Calculated properties

Task: estimate the HSE06 + SOC result for Rb2Au3Tl (Pmma).
Answer: intrinsic carrier density at 300 K 2.1e+20 per cm³, intrinsic carrier density at 600 K 2.3e+20 per cm³ and intrinsic carrier density at 900 K 2.7e+20 per cm³

Q: What does r2SCAN + SOC give for monoclinic CdCu2GeTe3Se (Cm) (remark: The undoped crystal's own electrons and holes change the coefficient by 10 μV/K or more up to 10¹⁹ per cm³ at 300 K, up to 10²⁰ at 600 K and up to 10²⁰ at 900 K, and the second set's often at heavier doping and lower temperature too. Those values, of which some even have their sign reversed, hang on the gap, and on giving electrons and holes the same relaxation time. r2SCAN usually makes a gap too narrow. HSE06 gives these bands a gap of 0.52 eV)?
A: The intrinsic carrier density at 300 K is 2.4e+18 per cm³, the intrinsic carrier density at 600 K is 1.1e+19 per cm³ and the intrinsic carrier density at 900 K is 2.8e+19 per cm³.

Q: What does r2SCAN + SOC give for monoclinic HfSc2MgN4 (P2/m) (remark: The undoped crystal's own electrons and holes change the coefficient by 10 μV/K or more up to 10¹⁸ per cm³ at 300 K, up to 10²⁰ at 600 K and up to 10²⁰ at 900 K, and the second set's often at heavier doping and lower temperature too. Those values, of which some even have their sign reversed, hang on the gap, and on giving electrons and holes the same relaxation time. r2SCAN usually makes a gap too narrow. HSE06 gives these bands a gap of 0.72 eV)?
A: The intrinsic carrier density at 300 K is 5.9e+17 per cm³, the intrinsic carrier density at 600 K is 8.4e+18 per cm³ and the intrinsic carrier density at 900 K is 2.8e+19 per cm³.

Q: What does HSE06 + SOC give for trigonal Sn2TeS6 (P-31m)?
A: The intrinsic carrier density at 900 K is 4.4e+16 per cm³.

Q: What does HSE06 + SOC give for TlAgS (Pnma)?
A: The intrinsic carrier density at 600 K is 3.5e+15 per cm³ and the intrinsic carrier density at 900 K is 1.5e+17 per cm³.

Task: estimate the r2SCAN + SOC result for monoclinic arsenic trisulfide (C2/m) (remark: The undoped crystal's own electrons and holes change the coefficient by 10 μV/K or more up to 10¹⁹ per cm³ at 900 K, and the second set's often at heavier doping and lower temperature too. Those values hang on the gap, and on giving electrons and holes the same relaxation time. r2SCAN usually makes a gap too narrow. HSE06 gives these bands a gap of 1.42 eV).
Answer: intrinsic carrier density at 600 K 1.6e+16 per cm³ and intrinsic carrier density at 900 K 7.4e+17 per cm³

Q: What does HSE06 + SOC give for hexagonal NiZr2As2 (P63/mmc)?
A: The intrinsic carrier density at 300 K is 5.9e+20 per cm³, the intrinsic carrier density at 600 K is 6.4e+20 per cm³ and the intrinsic carrier density at 900 K is 7.3e+20 per cm³.

Q: What does HSE06 + SOC give for ZrAs2 (Pnma)?
A: The intrinsic carrier density at 300 K is 3.1e+20 per cm³, the intrinsic carrier density at 600 K is 3.4e+20 per cm³ and the intrinsic carrier density at 900 K is 4e+20 per cm³.

Q: What does r2SCAN + SOC give for monoclinic Bi4Ca3Ba2 (P21/c) (remark: The undoped crystal's own electrons and holes change the coefficient by 10 μV/K or more up to 10¹⁸ per cm³ at 300 K, up to 10¹⁹ at 600 K and up to 10²⁰ at 900 K, and the second set's often at heavier doping and lower temperature too. Those values hang on the gap, and on giving electrons and holes the same relaxation time. r2SCAN usually makes a gap too narrow. HSE06 gives these bands a gap of 0.31 eV)?
A: The intrinsic carrier density at 300 K is 3.7e+17 per cm³, the intrinsic carrier density at 600 K is 1.5e+19 per cm³ and the intrinsic carrier density at 900 K is 6.4e+19 per cm³.

Task: estimate the r2SCAN + SOC result for tetragonal Ba5Sb3F (I4/mcm) (remark: The undoped crystal's own electrons and holes change the coefficient by 10 μV/K or more up to 10¹⁸ per cm³ at 900 K, and the second set's often at heavier doping and lower temperature too. Those values hang on the gap, and on giving electrons and holes the same relaxation time. r2SCAN usually makes a gap too narrow. HSE06 gives these bands a gap of 0.95 eV).
Answer: intrinsic carrier density at 600 K 2.6e+16 per cm³ and intrinsic carrier density at 900 K 8e+17 per cm³

Task: estimate the HSE06 + SOC result for cubic SnRhTa (F-43m).
Answer: intrinsic carrier density at 900 K 2.5e+16 per cm³

Task: estimate the HSE06 + SOC result for rhombohedral InCdSbS (R3m).
Answer: intrinsic carrier density at 300 K 6.2e+17 per cm³, intrinsic carrier density at 600 K 3.3e+18 per cm³ and intrinsic carrier density at 900 K 8.4e+18 per cm³

Task: estimate the r2SCAN + SOC result for tetragonal HfBa2S4 (I4/mmm) (remark: The undoped crystal's own electrons and holes change the coefficient by 10 μV/K or more up to 10¹⁸ per cm³ at 900 K, and the second set's often at heavier doping and lower temperature too. Those values hang on the gap, and on giving electrons and holes the same relaxation time. r2SCAN usually makes a gap too narrow. HSE06 gives these bands a gap of 1.62 eV).
Answer: intrinsic carrier density at 600 K 2e+15 per cm³ and intrinsic carrier density at 900 K 1.6e+17 per cm³

Q: What does HSE06 + SOC give for monoclinic In3ScY2Se6 (C2/m)?
A: The intrinsic carrier density at 600 K is 6e+15 per cm³ and the intrinsic carrier density at 900 K is 2.5e+17 per cm³.

Q: What does r2SCAN + SOC give for tetragonal Cu2AgSbS4 (I-42m) (remark: The undoped crystal's own electrons and holes change the coefficient by 10 μV/K or more up to 10¹⁹ per cm³ at 300 K, up to 10²⁰ at 600 K and up to 10²⁰ at 900 K, and the second set's often at heavier doping and lower temperature too. Those values, of which some even have their sign reversed, hang on the gap, and on giving electrons and holes the same relaxation time. r2SCAN usually makes a gap too narrow. HSE06 gives these bands a gap of 0.72 eV)?
A: The intrinsic carrier density at 300 K is 1.3e+18 per cm³, the intrinsic carrier density at 600 K is 9.1e+18 per cm³ and the intrinsic carrier density at 900 K is 4e+19 per cm³.

Q: What does HSE06 + SOC give for cubic GaIrRuTi (F-43m)?
A: The intrinsic carrier density at 300 K is 1.8e+15 per cm³, the intrinsic carrier density at 600 K is 8e+17 per cm³ and the intrinsic carrier density at 900 K is 7.9e+18 per cm³.

Q: What does HSE06 + SOC give for orthorhombic AuAsS (Pca21)?
A: The intrinsic carrier density at 600 K is 2.2e+16 per cm³ and the intrinsic carrier density at 900 K is 6.9e+17 per cm³.

Task: estimate the HSE06 + SOC result for PdGa (P213).
Answer: intrinsic carrier density at 300 K 2.4e+21 per cm³, intrinsic carrier density at 600 K 2.5e+21 per cm³ and intrinsic carrier density at 900 K 2.5e+21 per cm³

Q: What does r2SCAN + SOC give for rhombohedral perovskite mercury titanate (R-3c)?
A: The intrinsic carrier density at 900 K is 2.7e+15 per cm³.

Task: estimate the r2SCAN + SOC result for monoclinic SbAs3Se6 (P21/m) (remark: The undoped crystal's own electrons and holes change the coefficient by 10 μV/K or more up to 10¹⁸ per cm³ at 600 K and up to 10¹⁹ at 900 K, and the second set's often at heavier doping and lower temperature too. Those values, of which some even have their sign reversed, hang on the gap, and on giving electrons and holes the same relaxation time. r2SCAN usually makes a gap too narrow. HSE06 gives these bands a gap of 0.91 eV).
Answer: intrinsic carrier density at 300 K 1.4e+14 per cm³, intrinsic carrier density at 600 K 1.9e+17 per cm³ and intrinsic carrier density at 900 K 2.8e+18 per cm³

Q: What does HSE06 + SOC give for FeSi4P4 (P1)?
A: The intrinsic carrier density at 900 K is 2.2e+15 per cm³.

Task: estimate the HSE06 + SOC result for monoclinic Ag3CsSe2 (C2/m).
Answer: intrinsic carrier density at 600 K 3.8e+15 per cm³ and intrinsic carrier density at 900 K 1.6e+17 per cm³

Task: estimate the r2SCAN + SOC result for Ba4SrSn5O15 (P4/mmm).
Answer: intrinsic carrier density at 900 K 3.7e+15 per cm³

Task: estimate the r2SCAN + SOC result for rhombohedral GeSb2Se4 (R3m) (remark: The undoped crystal's own electrons and holes change the coefficient by 10 μV/K or more up to 10¹⁹ per cm³ at 300 K, up to 10²⁰ at 600 K and up to 10²⁰ at 900 K, and the second set's often at heavier doping and lower temperature too. Those values, of which some even have their sign reversed, hang on the gap, and on giving electrons and holes the same relaxation time. r2SCAN usually makes a gap too narrow. HSE06 gives these bands a gap of 0.08 eV).
Answer: intrinsic carrier density at 300 K 3e+18 per cm³, intrinsic carrier density at 600 K 1.5e+19 per cm³ and intrinsic carrier density at 900 K 4.2e+19 per cm³